Computed values

* OsAl (space group Pm-3m), He bound to the Os vacancy, He next to 8 Al and 6 Os: r²SCAN (remark: not checked against measurements) interstitial He–vacancy binding energy without zero-point correction (positive = attractive) 3.41 eV, vacancy trapping energy of interstitial helium with zero-point correction (positive when trapping is favorable) 3.41 eV